Pt3Cu7 (space group C2/m) by PET-OMat-S (machine-learned potential) → G_H 57.54 GPa, aggregate Young's modulus Y (VRH) 155.6 GPa, Poisson's ratio (Hill) 0.352, polycrystalline P-wave velocity 4.381 km s⁻¹, aggregate shear-wave velocity V_S 2.095 km s⁻¹, Debye characteristic temperature from elastic data 298.0 K
FePSe (space group No. 14), neutral vacancy on the iron sublattice, 48-atom cell, from the pure elements by TM (remark: doubtful: it includes the strain energy of another functional's geometry) → defect formation energy 3.11 eV
La₂Ni₃AuAs₄ (space group No. 115), neutral nickel antisite on the gold site, 40-atom cell, from the pure elements by MACE-MPA-0 (machine-learned potential) → defect formation energy -0.68 eV
LaRhNiSnAs (space group No. 129), neutral arsenic antisite on the rhodium site, 30-atom cell by GGA-PBEsol → density of states within about 0.4 eV of the Fermi energy 0.539 states/eV per atom
PdAu₂Zn₆ (space group No. 12) by HSE → density of states within about 0.2 eV of the Fermi energy 0.172 states/eV per atom
Fe₆GaSi (space group No. 123) by EV93 → calculated electronic band gap 0.00 eV
Zr3Au2Zn4, (001) film, about 14 Å thick ({10-11} on the underlying hexagonal axes), with Hg for the outermost Zn by HSE12s → electron work function 4.37 eV
Pd3Ni3GeSi5 (space group P4mm), Pt substituting for Ni (site 2 of 3), 1 in 12 by GGA-PBEsol → density of states within about 0.4 eV of the Fermi energy 0.305 states/eV per atom